When the bimolecular gas-phase exchange ZrHF3 + BH3 → ZrH2F2 + BH2F is calculated with collision-limit rate theory on PBE0-D3(BJ)//ωB97X-D3(BJ) (remark: not checked against measurements; no saddle was found, and the real rate may be far lower; the pair may be trapped as a complex), the log10 of an upper limit on the rate constant (cm³ molecule⁻¹ s⁻¹) at 100 °C in the high-pressure limit is -19.9, the log10 of an upper limit on the rate constant (cm³ molecule⁻¹ s⁻¹) at 200 °C in the high-pressure limit is -17.5, the log10 of an upper limit on the rate constant (cm³ molecule⁻¹ s⁻¹) at 300 °C in the high-pressure limit is -15.9 and the log10 of an upper limit on the rate constant (cm³ molecule⁻¹ s⁻¹) at 400 °C in the high-pressure limit is -14.7.
We ran collision-limit rate theory on CCSD(T)//ωB97X-D3(BJ) on the bimolecular gas-phase exchange Sc(CH3)Br2 + Al(CH3)3 → Sc(CH3)2Br + Al(CH3)2Br (remark: not checked against measurements; no saddle was found, and the real rate may be far lower; the pair may be trapped as a complex) and found that its log10 of an upper limit on the rate constant (cm³ molecule⁻¹ s⁻¹) at 100 °C in the high-pressure limit is -16.8, its log10 of an upper limit on the rate constant (cm³ molecule⁻¹ s⁻¹) at 200 °C in the high-pressure limit is -15.0, its log10 of an upper limit on the rate constant (cm³ molecule⁻¹ s⁻¹) at 300 °C in the high-pressure limit is -13.8 and its log10 of an upper limit on the rate constant (cm³ molecule⁻¹ s⁻¹) at 400 °C in the high-pressure limit is -13.0.
We ran collision-limit rate theory on r²SCAN-D4//ωB97X-D3(BJ) on the bimolecular gas-phase exchange SnCl2 + Ga(CH3)3 → Sn(CH3)Cl + Ga(CH3)2Cl (remark: not checked against measurements; no saddle was found, and the real rate may be far lower) and found that its log10 of an upper limit on the rate constant (cm³ molecule⁻¹ s⁻¹) at 100 °C in the high-pressure limit is -10.4, its log10 of an upper limit on the rate constant (cm³ molecule⁻¹ s⁻¹) at 200 °C in the high-pressure limit is -10.1, its log10 of an upper limit on the rate constant (cm³ molecule⁻¹ s⁻¹) at 300 °C in the high-pressure limit is -10.0 and its log10 of an upper limit on the rate constant (cm³ molecule⁻¹ s⁻¹) at 400 °C in the high-pressure limit is -9.8.
When the gas-phase reaction AlH2Cl + H2 → AlH3 + HCl is calculated with collision-limit rate theory on ωB97M-V//ωB97X-D3(BJ) (remark: this method missed its lab check on rates; no saddle was found, and the real rate may be far lower), the log10 of an upper limit on the rate constant (cm³ molecule⁻¹ s⁻¹) at 100 °C in the high-pressure limit is -29.8, the log10 of an upper limit on the rate constant (cm³ molecule⁻¹ s⁻¹) at 200 °C in the high-pressure limit is -25.4, the log10 of an upper limit on the rate constant (cm³ molecule⁻¹ s⁻¹) at 300 °C in the high-pressure limit is -22.4 and the log10 of an upper limit on the rate constant (cm³ molecule⁻¹ s⁻¹) at 400 °C in the high-pressure limit is -20.4.
We ran collision-limit rate theory on CCSD(T)//ωB97X-D3(BJ) on the bimolecular gas-phase exchange HfHF3 + AlH3 → HfH2F2 + AlH2F (remark: not checked against measurements; no saddle was found, and the real rate may be far lower; the pair may be trapped as a complex) and found that its log10 of an upper limit on the rate constant (cm³ molecule⁻¹ s⁻¹) at 100 °C in the high-pressure limit is -14.5, its log10 of an upper limit on the rate constant (cm³ molecule⁻¹ s⁻¹) at 200 °C in the high-pressure limit is -13.2, its log10 of an upper limit on the rate constant (cm³ molecule⁻¹ s⁻¹) at 300 °C in the high-pressure limit is -12.4 and its log10 of an upper limit on the rate constant (cm³ molecule⁻¹ s⁻¹) at 400 °C in the high-pressure limit is -11.8.
When the gas-phase ligand exchange Al(CH3CH(CH3)O)(CH3)2 + Ga(CH3)3 → Al(CH3)3 + Ga(CH3CH(CH3)O)(CH3)2 is calculated with collision-limit rate theory on PW6B95-D3(BJ)//ωB97X-D3(BJ) (remark: not checked against measurements; no saddle was found, and the real rate may be far lower), the log10 of an upper limit on the rate constant (cm³ molecule⁻¹ s⁻¹) at 100 °C in the high-pressure limit is -17.8, the log10 of an upper limit on the rate constant (cm³ molecule⁻¹ s⁻¹) at 200 °C in the high-pressure limit is -16.1, the log10 of an upper limit on the rate constant (cm³ molecule⁻¹ s⁻¹) at 300 °C in the high-pressure limit is -14.9 and the log10 of an upper limit on the rate constant (cm³ molecule⁻¹ s⁻¹) at 400 °C in the high-pressure limit is -14.1.
We ran collision-limit rate theory on PBE0-D3(BJ)//ωB97X-D3(BJ) on the bimolecular gas-phase exchange NiCl2 + Ga(CH3)3 → Ni(CH3)Cl + Ga(CH3)2Cl (remark: not checked against measurements; no saddle was found, and the real rate may be far lower; the pair may be trapped as a complex) and found that its log10 of an upper limit on the rate constant (cm³ molecule⁻¹ s⁻¹) at 100 °C in the high-pressure limit is -9.7, its log10 of an upper limit on the rate constant (cm³ molecule⁻¹ s⁻¹) at 200 °C in the high-pressure limit is -9.6, its log10 of an upper limit on the rate constant (cm³ molecule⁻¹ s⁻¹) at 300 °C in the high-pressure limit is -9.5 and its log10 of an upper limit on the rate constant (cm³ molecule⁻¹ s⁻¹) at 400 °C in the high-pressure limit is -9.5.
We ran collision-limit rate theory on PBE0-D3(BJ)//ωB97X-D3(BJ) on the bimolecular gas-phase exchange CuI + Al(C2H5)3 → Cu(C2H5) + Al(C2H5)2I (remark: not checked against measurements; no saddle was found, and the real rate may be far lower; the pair may be trapped as a complex) and found that its log10 of an upper limit on the rate constant (cm³ molecule⁻¹ s⁻¹) at 100 °C in the high-pressure limit is -11.2, its log10 of an upper limit on the rate constant (cm³ molecule⁻¹ s⁻¹) at 200 °C in the high-pressure limit is -10.7, its log10 of an upper limit on the rate constant (cm³ molecule⁻¹ s⁻¹) at 300 °C in the high-pressure limit is -10.3 and its log10 of an upper limit on the rate constant (cm³ molecule⁻¹ s⁻¹) at 400 °C in the high-pressure limit is -10.1.
When the gas-phase reaction Sn(CH3O)Cl + CH3OH → Sn(CH3O)2 + HCl is calculated with collision-limit rate theory on CCSD(T)//ωB97X-D3(BJ) (remark: the same calculation in ωB97M-V missed its lab check on rates; no saddle was found, and the real rate may be far lower), the log10 of an upper limit on the rate constant (cm³ molecule⁻¹ s⁻¹) at 100 °C in the high-pressure limit is -18.9, the log10 of an upper limit on the rate constant (cm³ molecule⁻¹ s⁻¹) at 200 °C in the high-pressure limit is -17.1, the log10 of an upper limit on the rate constant (cm³ molecule⁻¹ s⁻¹) at 300 °C in the high-pressure limit is -15.9 and the log10 of an upper limit on the rate constant (cm³ molecule⁻¹ s⁻¹) at 400 °C in the high-pressure limit is -15.0.
When the gas-phase abstraction Ru(C2H5)Cp(CO)2 + F → Ru(CH3CH)Cp(CO)2 + HF is calculated with collision theory for hard spheres 5 Å across (remark: not checked against measurements; no saddle was found, and the real rate may be far lower), the log10 of an upper limit on the rate constant (cm³ molecule⁻¹ s⁻¹) at 100 °C in the high-pressure limit is -9.3, the log10 of an upper limit on the rate constant (cm³ molecule⁻¹ s⁻¹) at 200 °C in the high-pressure limit is -9.2, the log10 of an upper limit on the rate constant (cm³ molecule⁻¹ s⁻¹) at 300 °C in the high-pressure limit is -9.2 and the log10 of an upper limit on the rate constant (cm³ molecule⁻¹ s⁻¹) at 400 °C in the high-pressure limit is -9.2.
We ran collision theory for hard spheres 5 Å across on the gas-phase reaction Hf(N(CH3)2)4 + C6H5OH → Hf(OC6H5)(N(CH3)2)3 + HN(CH3)2 (second reactant: a molecular model of a phenolic hydroxyl; surface modeled: an oxidised carbon mask, or a resist) (remark: not checked against measurements; no saddle was found, and the real rate may be far lower) and found that its log10 of an upper limit on the rate constant (cm³ molecule⁻¹ s⁻¹) at 100 °C in the high-pressure limit is -9.6, its log10 of an upper limit on the rate constant (cm³ molecule⁻¹ s⁻¹) at 200 °C in the high-pressure limit is -9.5, its log10 of an upper limit on the rate constant (cm³ molecule⁻¹ s⁻¹) at 300 °C in the high-pressure limit is -9.5 and its log10 of an upper limit on the rate constant (cm³ molecule⁻¹ s⁻¹) at 400 °C in the high-pressure limit is -9.5.
We ran collision-limit rate theory on ωB97M-V//ωB97X-D3(BJ) on ligand exchange between YCl3 and SiH3N(CH3)2 to give Y(N(CH3)2)Cl2 and SiH3Cl in the gas phase (remark: not checked against measurements; no saddle was found, and the real rate may be far lower; the pair may be trapped as a complex) and found that its log10 of an upper limit on the rate constant (cm³ molecule⁻¹ s⁻¹) at 100 °C in the high-pressure limit is -19.4, its log10 of an upper limit on the rate constant (cm³ molecule⁻¹ s⁻¹) at 200 °C in the high-pressure limit is -17.4, its log10 of an upper limit on the rate constant (cm³ molecule⁻¹ s⁻¹) at 300 °C in the high-pressure limit is -16.1 and its log10 of an upper limit on the rate constant (cm³ molecule⁻¹ s⁻¹) at 400 °C in the high-pressure limit is -15.1.
When the gas-phase ligand exchange InH(CH3)2 + BH3 → InH2(CH3) + BH2CH3 is calculated with collision theory for hard spheres 5 Å across (remark: not checked against measurements; no saddle was found, and the real rate may be far lower), the log10 of an upper limit on the rate constant (cm³ molecule⁻¹ s⁻¹) at 100 °C in the high-pressure limit is -9.2, the log10 of an upper limit on the rate constant (cm³ molecule⁻¹ s⁻¹) at 200 °C in the high-pressure limit is -9.2, the log10 of an upper limit on the rate constant (cm³ molecule⁻¹ s⁻¹) at 300 °C in the high-pressure limit is -9.1 and the log10 of an upper limit on the rate constant (cm³ molecule⁻¹ s⁻¹) at 400 °C in the high-pressure limit is -9.1.
When the gas-phase reaction ZrH2F2 + H2 → ZrH3F + HF is calculated with collision-limit rate theory on ωB97M-V//ωB97X-D3(BJ) (remark: this method missed its lab check on rates; no saddle was found, and the real rate may be far lower), the log10 of an upper limit on the rate constant (cm³ molecule⁻¹ s⁻¹) at 100 °C in the high-pressure limit is -40.5, the log10 of an upper limit on the rate constant (cm³ molecule⁻¹ s⁻¹) at 200 °C in the high-pressure limit is -33.7, the log10 of an upper limit on the rate constant (cm³ molecule⁻¹ s⁻¹) at 300 °C in the high-pressure limit is -29.3 and the log10 of an upper limit on the rate constant (cm³ molecule⁻¹ s⁻¹) at 400 °C in the high-pressure limit is -26.2.
When the bimolecular gas-phase exchange Sc(C2H5)Cl2 + Zn(C2H5)2 → Sc(C2H5)2Cl + Zn(C2H5)Cl is calculated with collision-limit rate theory on PW6B95-D3(BJ)//ωB97X-D3(BJ) (remark: not checked against measurements; no saddle was found, and the real rate may be far lower), the log10 of an upper limit on the rate constant (cm³ molecule⁻¹ s⁻¹) at 100 °C in the high-pressure limit is -18.3, the log10 of an upper limit on the rate constant (cm³ molecule⁻¹ s⁻¹) at 200 °C in the high-pressure limit is -16.5, the log10 of an upper limit on the rate constant (cm³ molecule⁻¹ s⁻¹) at 300 °C in the high-pressure limit is -15.3 and the log10 of an upper limit on the rate constant (cm³ molecule⁻¹ s⁻¹) at 400 °C in the high-pressure limit is -14.4.
When the gas-phase protolysis HfH3Cl + H2 → HfH4 + HCl is calculated with collision-limit rate theory on r²SCAN-D4//ωB97X-D3(BJ) (remark: the same calculation in ωB97M-V missed its lab check on rates; no saddle was found, and the real rate may be far lower), the log10 of an upper limit on the rate constant (cm³ molecule⁻¹ s⁻¹) at 100 °C in the high-pressure limit is -40.0, the log10 of an upper limit on the rate constant (cm³ molecule⁻¹ s⁻¹) at 200 °C in the high-pressure limit is -33.4, the log10 of an upper limit on the rate constant (cm³ molecule⁻¹ s⁻¹) at 300 °C in the high-pressure limit is -29.1 and the log10 of an upper limit on the rate constant (cm³ molecule⁻¹ s⁻¹) at 400 °C in the high-pressure limit is -26.1.
We ran collision-limit rate theory on ωB97M-V//ωB97X-D3(BJ) on the gas-phase ligand exchange NiH(tmeda)Cl + AlH3 → NiH2(tmeda) + AlH2Cl (tmeda: tetramethylethylenediamine) (remark: not checked against measurements; no saddle was found, and the real rate may be far lower; a ground state's spin is unsure; needs a change of spin, so may be far slower; the pair may be trapped as a complex) and found that its common logarithm of an upper bound on the second-order rate constant in cm³/molecule/s (100 °C, triplet reaction path, infinite-pressure limit) is -9.4, its common logarithm of an upper bound on the second-order rate constant in cm³/molecule/s (200 °C, triplet reaction path, infinite-pressure limit) is -9.3, its common logarithm of an upper bound on the second-order rate constant in cm³/molecule/s (300 °C, triplet reaction path, infinite-pressure limit) is -9.3 and its common logarithm of an upper bound on the second-order rate constant in cm³/molecule/s (400 °C, triplet reaction path, infinite-pressure limit) is -9.3.
When the gas-phase insertion ScCp2Cl + SiH2 → Sc(SiH2Cl)Cp2 is calculated with collision theory for hard spheres 5 Å across (remark: not checked against measurements; no saddle was found, and the real rate may be far lower; may be far slower at low pressure), the log10 of an upper limit on the rate constant (cm³ molecule⁻¹ s⁻¹) at 100 °C in the high-pressure limit is -9.4, the log10 of an upper limit on the rate constant (cm³ molecule⁻¹ s⁻¹) at 200 °C in the high-pressure limit is -9.3, the log10 of an upper limit on the rate constant (cm³ molecule⁻¹ s⁻¹) at 300 °C in the high-pressure limit is -9.3 and the log10 of an upper limit on the rate constant (cm³ molecule⁻¹ s⁻¹) at 400 °C in the high-pressure limit is -9.2.
When the gas-phase ligand exchange ScCp2Cl + Si2H6 → ScHCp2 + SiH3SiH2Cl is calculated with collision-limit rate theory on r²SCAN-D4//ωB97X-D3(BJ) (remark: not checked against measurements; no saddle was found, and the real rate may be far lower), the log10 of an upper limit on the rate constant (cm³ molecule⁻¹ s⁻¹) at 100 °C in the high-pressure limit is -27.9, the log10 of an upper limit on the rate constant (cm³ molecule⁻¹ s⁻¹) at 200 °C in the high-pressure limit is -23.8, the log10 of an upper limit on the rate constant (cm³ molecule⁻¹ s⁻¹) at 300 °C in the high-pressure limit is -21.1 and the log10 of an upper limit on the rate constant (cm³ molecule⁻¹ s⁻¹) at 400 °C in the high-pressure limit is -19.3.
We ran collision-limit rate theory on r²SCAN-D4//ωB97X-D3(BJ) on the gas-phase ligand exchange Sc(CH3)2Br + Al(CH3)3 → Sc(CH3)3 + Al(CH3)2Br (remark: not checked against measurements; no saddle was found, and the real rate may be far lower; the pair may be trapped as a complex) and found that its log10 of an upper limit on the rate constant (cm³ molecule⁻¹ s⁻¹) at 100 °C in the high-pressure limit is -18.8, its log10 of an upper limit on the rate constant (cm³ molecule⁻¹ s⁻¹) at 200 °C in the high-pressure limit is -16.6, its log10 of an upper limit on the rate constant (cm³ molecule⁻¹ s⁻¹) at 300 °C in the high-pressure limit is -15.2 and its log10 of an upper limit on the rate constant (cm³ molecule⁻¹ s⁻¹) at 400 °C in the high-pressure limit is -14.2.
When the gas-phase reaction TiH(CH3)Cl2 + H2 → TiH2(CH3)Cl + HCl is calculated with collision-limit rate theory on r²SCAN-D4//ωB97X-D3(BJ) (remark: the same calculation in ωB97M-V missed its lab check on rates; no saddle was found, and the real rate may be far lower), the log10 of an upper limit on the rate constant (cm³ molecule⁻¹ s⁻¹) at 100 °C in the high-pressure limit is -37.0, the log10 of an upper limit on the rate constant (cm³ molecule⁻¹ s⁻¹) at 200 °C in the high-pressure limit is -30.8, the log10 of an upper limit on the rate constant (cm³ molecule⁻¹ s⁻¹) at 300 °C in the high-pressure limit is -26.8 and the log10 of an upper limit on the rate constant (cm³ molecule⁻¹ s⁻¹) at 400 °C in the high-pressure limit is -24.0.
We ran collision-limit rate theory on ωB97M-V//ωB97X-D3(BJ) on the gas-phase ligand exchange Sc(C2H5)2Br + Zn(C2H5)2 → Sc(C2H5)3 + Zn(C2H5)Br (remark: not checked against measurements; no saddle was found, and the real rate may be far lower) and found that its log10 of an upper limit on the rate constant (cm³ molecule⁻¹ s⁻¹) at 100 °C in the high-pressure limit is -19.1, its log10 of an upper limit on the rate constant (cm³ molecule⁻¹ s⁻¹) at 200 °C in the high-pressure limit is -17.0, its log10 of an upper limit on the rate constant (cm³ molecule⁻¹ s⁻¹) at 300 °C in the high-pressure limit is -15.6 and its log10 of an upper limit on the rate constant (cm³ molecule⁻¹ s⁻¹) at 400 °C in the high-pressure limit is -14.6.
When the bimolecular gas-phase exchange Hf(CH3O)4 + Zn(C2H5)2 → Hf(C2H5)(CH3O)3 + Zn(C2H5)(CH3O) is calculated with collision-limit rate theory on r²SCAN-D4//ωB97X-D3(BJ) (remark: not checked against measurements; no saddle was found, and the real rate may be far lower), the log10 of an upper limit on the rate constant (cm³ molecule⁻¹ s⁻¹) at 100 °C in the high-pressure limit is -22.8, the log10 of an upper limit on the rate constant (cm³ molecule⁻¹ s⁻¹) at 200 °C in the high-pressure limit is -19.6, the log10 of an upper limit on the rate constant (cm³ molecule⁻¹ s⁻¹) at 300 °C in the high-pressure limit is -17.5 and the log10 of an upper limit on the rate constant (cm³ molecule⁻¹ s⁻¹) at 400 °C in the high-pressure limit is -16.0.
When the gas-phase reaction NiCl2 + H2O2 → Ni(OOH)Cl + HCl is calculated with collision-limit rate theory on PBE0-D3(BJ)//ωB97X-D3(BJ) (remark: the same calculation in ωB97M-V missed its lab check on rates; no saddle was found, and the real rate may be far lower), the log10 of an upper limit on the rate constant (cm³ molecule⁻¹ s⁻¹) at 100 °C in the high-pressure limit is -15.3, the log10 of an upper limit on the rate constant (cm³ molecule⁻¹ s⁻¹) at 200 °C in the high-pressure limit is -13.9, the log10 of an upper limit on the rate constant (cm³ molecule⁻¹ s⁻¹) at 300 °C in the high-pressure limit is -13.0 and the log10 of an upper limit on the rate constant (cm³ molecule⁻¹ s⁻¹) at 400 °C in the high-pressure limit is -12.3.
When the gas-phase protolysis Nb(N(CH3)2)5 + HI → Nb(N(CH3)2)4I + HN(CH3)2 is calculated with collision theory for hard spheres 5 Å across (remark: not checked against measurements; no saddle was found, and the real rate may be far lower), the log10 of an upper limit on the rate constant (cm³ molecule⁻¹ s⁻¹) at 100 °C in the high-pressure limit is -9.6, the log10 of an upper limit on the rate constant (cm³ molecule⁻¹ s⁻¹) at 200 °C in the high-pressure limit is -9.6, the log10 of an upper limit on the rate constant (cm³ molecule⁻¹ s⁻¹) at 300 °C in the high-pressure limit is -9.5 and the log10 of an upper limit on the rate constant (cm³ molecule⁻¹ s⁻¹) at 400 °C in the high-pressure limit is -9.5.
We ran collision theory for hard spheres 5 Å across on the gas-phase oxidative addition Ru(CO)3 + H2S → RuH(SH)(CO)3 (remark: not checked against measurements; no saddle was found, and the real rate may be far lower; may be far slower at low pressure) and found that its log10 of an upper limit on the rate constant (cm³ molecule⁻¹ s⁻¹) at 100 °C in the high-pressure limit is -9.4, its log10 of an upper limit on the rate constant (cm³ molecule⁻¹ s⁻¹) at 200 °C in the high-pressure limit is -9.3, its log10 of an upper limit on the rate constant (cm³ molecule⁻¹ s⁻¹) at 300 °C in the high-pressure limit is -9.3 and its log10 of an upper limit on the rate constant (cm³ molecule⁻¹ s⁻¹) at 400 °C in the high-pressure limit is -9.3.
We ran collision-limit rate theory on r²SCAN-D4//ωB97X-D3(BJ) on the bimolecular gas-phase exchange CoCl2 + Zn(C2H5)2 → Co(C2H5)Cl + Zn(C2H5)Cl (remark: not checked against measurements; no saddle was found, and the real rate may be far lower; the pair may be trapped as a complex) and found that its log10 of an upper limit on the rate constant (cm³ molecule⁻¹ s⁻¹) at 100 °C in the high-pressure limit is -9.6, its log10 of an upper limit on the rate constant (cm³ molecule⁻¹ s⁻¹) at 200 °C in the high-pressure limit is -9.6, its log10 of an upper limit on the rate constant (cm³ molecule⁻¹ s⁻¹) at 300 °C in the high-pressure limit is -9.5 and its log10 of an upper limit on the rate constant (cm³ molecule⁻¹ s⁻¹) at 400 °C in the high-pressure limit is -9.5.
When the gas-phase protolysis WOF4 + CH3C(O)OH → WO(CH3C(O)O)F3 + HF is calculated with collision-limit rate theory on PBE0-D3(BJ)//ωB97X-D3(BJ) (remark: the same calculation in ωB97M-V missed its lab check on rates; no saddle was found, and the real rate may be far lower; a second search found a slower path, over a saddle), the log10 of an upper limit on the rate constant (cm³ molecule⁻¹ s⁻¹) at 100 °C in the high-pressure limit is -11.5, the log10 of an upper limit on the rate constant (cm³ molecule⁻¹ s⁻¹) at 200 °C in the high-pressure limit is -11.3, the log10 of an upper limit on the rate constant (cm³ molecule⁻¹ s⁻¹) at 300 °C in the high-pressure limit is -11.1 and the log10 of an upper limit on the rate constant (cm³ molecule⁻¹ s⁻¹) at 400 °C in the high-pressure limit is -11.0.
We ran collision-limit rate theory on CCSD(T)//ωB97X-D3(BJ) on the bimolecular gas-phase exchange MoH(O)2Cl + BH3 → MoH2(O)2 + BH2Cl (remark: not checked against measurements; no saddle was found, and the real rate may be far lower; the pair may be trapped as a complex) and found that its log10 of an upper limit on the rate constant (cm³ molecule⁻¹ s⁻¹) at 100 °C in the high-pressure limit is -17.0, its log10 of an upper limit on the rate constant (cm³ molecule⁻¹ s⁻¹) at 200 °C in the high-pressure limit is -15.3, its log10 of an upper limit on the rate constant (cm³ molecule⁻¹ s⁻¹) at 300 °C in the high-pressure limit is -14.2 and its log10 of an upper limit on the rate constant (cm³ molecule⁻¹ s⁻¹) at 400 °C in the high-pressure limit is -13.4.
When the gas-phase reaction Hf(NH2)3I + NH3 → Hf(NH2)4 + HI is calculated with collision-limit rate theory on r²SCAN-D4//ωB97X-D3(BJ) (remark: the same calculation in ωB97M-V missed its lab check on rates; no saddle was found, and the real rate may be far lower), the log10 of an upper limit on the rate constant (cm³ molecule⁻¹ s⁻¹) at 100 °C in the high-pressure limit is -23.4, the log10 of an upper limit on the rate constant (cm³ molecule⁻¹ s⁻¹) at 200 °C in the high-pressure limit is -20.3, the log10 of an upper limit on the rate constant (cm³ molecule⁻¹ s⁻¹) at 300 °C in the high-pressure limit is -18.3 and the log10 of an upper limit on the rate constant (cm³ molecule⁻¹ s⁻¹) at 400 °C in the high-pressure limit is -16.8.
When the gas-phase ligand-exchange reaction Zr(N(CH3)2)4 + Al(CH3)3 → Zr(N(CH3)2)3(CH3) + Al(N(CH3)2)(CH3)2 is calculated with collision-limit rate theory on ωB97M-V//ωB97X-D3(BJ) (remark: not checked against measurements; no saddle was found, and the real rate may be far lower; the pair may be trapped as a complex), the log10 of an upper limit on the rate constant (cm³ molecule⁻¹ s⁻¹) at 100 °C in the high-pressure limit is -10.4, the log10 of an upper limit on the rate constant (cm³ molecule⁻¹ s⁻¹) at 200 °C in the high-pressure limit is -10.2, the log10 of an upper limit on the rate constant (cm³ molecule⁻¹ s⁻¹) at 300 °C in the high-pressure limit is -10.0 and the log10 of an upper limit on the rate constant (cm³ molecule⁻¹ s⁻¹) at 400 °C in the high-pressure limit is -9.9.
We ran collision-limit rate theory on PW6B95-D3(BJ)//ωB97X-D3(BJ) on the gas-phase ligand exchange AlH2Cl + BH3 → AlH3 + BH2Cl (remark: not checked against measurements; no saddle was found, and the real rate may be far lower; the pair may be trapped as a complex) and found that its log10 of an upper limit on the rate constant (cm³ molecule⁻¹ s⁻¹) at 100 °C in the high-pressure limit is -17.9, its log10 of an upper limit on the rate constant (cm³ molecule⁻¹ s⁻¹) at 200 °C in the high-pressure limit is -16.0, its log10 of an upper limit on the rate constant (cm³ molecule⁻¹ s⁻¹) at 300 °C in the high-pressure limit is -14.8 and its log10 of an upper limit on the rate constant (cm³ molecule⁻¹ s⁻¹) at 400 °C in the high-pressure limit is -14.0.